According to RPBE, the (101̄2) facet of Ba1 Si1 Zn1 (space group P6₃/mmc) has a RPBE energy barrier for dissociative chemisorption of NH₃(g) of 0.41 eV, a ΔE‡(NH₃* dissociation, RPBE) of 0.87 eV, a transition-state energy ETS for dissociative adsorption of NH₃ with the RPBE functional of 0.41 eV, a RPBE molecular adsorption energy of NH₃ of -0.46 eV and a dissociative chemisorption energy of NH₃ with fragments on neighbouring sites at the RPBE level of -0.53 eV.
At the RPBE level, the (10-11) surface of LaCu2 (space group P6/mmm) shows a RPBE energy barrier for dissociative chemisorption of NH₃(g) of 0.51 eV, a ΔE‡(NH₃* dissociation, RPBE) of 1.01 eV, a transition-state energy ETS for dissociative adsorption of NH₃ with the RPBE functional of 0.51 eV, a RPBE molecular adsorption energy of NH₃ of -0.51 eV and a dissociative chemisorption energy of NH₃ with fragments on neighbouring sites at the RPBE level of -0.92 eV.
At the RPBE level, the (001) facet of Al2 Ba1 Si2 Sr2 (space group Immm) shows a RPBE energy barrier for dissociative chemisorption of NH₃(g) of 0.31 eV, a ΔE‡(NH₃* dissociation, RPBE) of 0.80 eV, a transition-state energy ETS for dissociative adsorption of NH₃ with the RPBE functional of 0.31 eV, a RPBE molecular adsorption energy of NH₃ of -0.49 eV and a dissociative chemisorption energy of NH₃ with fragments on neighbouring sites at the RPBE level of -0.69 eV.
According to RPBE, the (101̄0) facet of C14 Laves phase KNa₂ has a RPBE energy barrier for dissociative chemisorption of NH₃(g) of 1.30 eV, a ΔE‡(NH₃* dissociation, RPBE) of 1.61 eV, a transition-state energy ETS for dissociative adsorption of NH₃ with the RPBE functional of 1.30 eV, a RPBE molecular adsorption energy of NH₃ of -0.32 eV and a dissociative chemisorption energy of NH₃ with fragments on neighbouring sites at the RPBE level of 0.05 eV.
At the RPBE level, the (112̄0) facet of Cu1 Sn1 Ti1 (space group P6₃mc) shows a RPBE energy barrier for dissociative chemisorption of NH₃(g) of 0.10 eV, a ΔE‡(NH₃* dissociation, RPBE) of 0.78 eV, a transition-state energy ETS for dissociative adsorption of NH₃ with the RPBE functional of 0.10 eV, a RPBE molecular adsorption energy of NH₃ of -0.68 eV and a dissociative chemisorption energy of NH₃ with fragments on neighbouring sites at the RPBE level of -1.65 eV.
According to RPBE, the (001) facet of Li2 Zn1 (space group I4/mmm) has a RPBE energy barrier for dissociative chemisorption of NH₃(g) of 0.75 eV, a ΔE‡(NH₃* dissociation, RPBE) of 1.19 eV, a transition-state energy ETS for dissociative adsorption of NH₃ with the RPBE functional of 0.75 eV, a RPBE molecular adsorption energy of NH₃ of -0.44 eV and a dissociative chemisorption energy of NH₃ with fragments on neighbouring sites at the RPBE level of -0.66 eV.
According to RPBE, the (101) facet of Sb1 Sr2 (space group I4/mmm) (remark: on (101), nearest to Sr) has a RPBE energy barrier for dissociative chemisorption of NH₃(g) of 0.29 eV, a ΔE‡(NH₃* dissociation, RPBE) of 0.90 eV, a transition-state energy ETS for dissociative adsorption of NH₃ with the RPBE functional of 0.29 eV and a dissociative chemisorption energy of NH₃ with fragments on neighbouring sites at the RPBE level of -1.71 eV.
At the RPBE level, the (001) facet of Cu2 Hf1 (space group I4/mmm) shows a RPBE energy barrier for dissociative chemisorption of NH₃(g) of 0.90 eV, a ΔE‡(NH₃* dissociation, RPBE) of 1.16 eV, a transition-state energy ETS for dissociative adsorption of NH₃ with the RPBE functional of 0.90 eV, a RPBE molecular adsorption energy of NH₃ of -0.26 eV and a dissociative chemisorption energy of NH₃ with fragments on neighbouring sites at the RPBE level of -0.77 eV.
At the RPBE level, the (011) facet of Ba1 Zn2 (space group Imma) shows a RPBE energy barrier for dissociative chemisorption of NH₃(g) of 0.76 eV, a ΔE‡(NH₃* dissociation, RPBE) of 1.15 eV, a transition-state energy ETS for dissociative adsorption of NH₃ with the RPBE functional of 0.76 eV, a RPBE molecular adsorption energy of NH₃ of -0.38 eV and a dissociative chemisorption energy of NH₃ with fragments on neighbouring sites at the RPBE level of -0.24 eV.
At the RPBE level, the (10-12) surface of LaCuSi (space group P63/mmc) shows a RPBE energy barrier for dissociative chemisorption of NH₃(g) of 0.31 eV, a ΔE‡(NH₃* dissociation, RPBE) of 0.90 eV, a transition-state energy ETS for dissociative adsorption of NH₃ with the RPBE functional of 0.31 eV, a RPBE molecular adsorption energy of NH₃ of -0.59 eV and a dissociative chemisorption energy of NH₃ with fragments on neighbouring sites at the RPBE level of -1.16 eV.
According to RPBE, the (001) facet of As1 Ti1 Zr1 (space group I4/mmm) has a RPBE energy barrier for dissociative chemisorption of NH₃(g) of 0.46 eV, a ΔE‡(NH₃* dissociation, RPBE) of 1.03 eV, a transition-state energy ETS for dissociative adsorption of NH₃ with the RPBE functional of 0.46 eV, a RPBE molecular adsorption energy of NH₃ of -0.58 eV and a dissociative chemisorption energy of NH₃ with fragments on neighbouring sites at the RPBE level of -1.39 eV.
At the RPBE level, the (001) facet of La2 Sb1 (space group I4/mmm) (remark: on (001), nearest to La) shows a RPBE energy barrier for dissociative chemisorption of NH₃(g) of 0.72 eV, a ΔE‡(NH₃* dissociation, RPBE) of 1.21 eV, a transition-state energy ETS for dissociative adsorption of NH₃ with the RPBE functional of 0.72 eV and a dissociative chemisorption energy of NH₃ with fragments on neighbouring sites at the RPBE level of -0.73 eV.
According to RPBE, the (110) facet of Cu2 Gd1 (space group Imma) has a RPBE energy barrier for dissociative chemisorption of NH₃(g) of 0.24 eV, a ΔE‡(NH₃* dissociation, RPBE) of 0.95 eV, a transition-state energy ETS for dissociative adsorption of NH₃ with the RPBE functional of 0.24 eV, a RPBE molecular adsorption energy of NH₃ of -0.71 eV and a dissociative chemisorption energy of NH₃ with fragments on neighbouring sites at the RPBE level of -1.06 eV.
According to RPBE, the (001) surface of Ca2Zn (space group I4/mmm) has a RPBE energy barrier for dissociative chemisorption of NH₃(g) of 0.59 eV, a ΔE‡(NH₃* dissociation, RPBE) of 1.08 eV, a transition-state energy ETS for dissociative adsorption of NH₃ with the RPBE functional of 0.59 eV, a RPBE molecular adsorption energy of NH₃ of -0.49 eV and a dissociative chemisorption energy of NH₃ with fragments on neighbouring sites at the RPBE level of -1.18 eV.
At the RPBE level, the (101) surface of SrMgGe (space group Pnma) shows a RPBE energy barrier for dissociative chemisorption of NH₃(g) of 0.34 eV, a ΔE‡(NH₃* dissociation, RPBE) of 0.93 eV, a transition-state energy ETS for dissociative adsorption of NH₃ with the RPBE functional of 0.34 eV, a RPBE molecular adsorption energy of NH₃ of -0.59 eV and a dissociative chemisorption energy of NH₃ with fragments on neighbouring sites at the RPBE level of -0.85 eV.
At the RPBE level, the (011) surface of NdZn2 (space group Imma) shows a RPBE energy barrier for dissociative chemisorption of NH₃(g) of 0.43 eV, a ΔE‡(NH₃* dissociation, RPBE) of 1.03 eV, a transition-state energy ETS for dissociative adsorption of NH₃ with the RPBE functional of 0.43 eV, a RPBE molecular adsorption energy of NH₃ of -0.60 eV and a dissociative chemisorption energy of NH₃ with fragments on neighbouring sites at the RPBE level of -0.64 eV.